DFT-PBE run on Lu4CoGa6Al6 (Im-3m) finished: net magnetic moment μ = 0.00 μ_B/atom
DFT-r2SCAN run on W3MnCs2O12 (R-3m) finished: net magnetic moment μ = 0.17 μ_B/atom